When the reaction Ni(Me-amd)* → Ni* + Me-amd* on Ni/Si-terminated NiSi(010) (axes b < a < c) (Me-amd: N,N'-dimethylacetamidinate) is calculated with rev-vdW-DF2 (remark: the barrier may be too low, as DFT didn't follow the whole path), the length of the breaking Ni-N bond in the transition state is 3.67 Å, the imaginary frequency of the transition state (magnitude, rigid slab) is 34 cm⁻¹, the Q_ads^TS (Bader, net) is -1.08 e and the change in forward activation energy on including zero-point energy is -0.03 eV.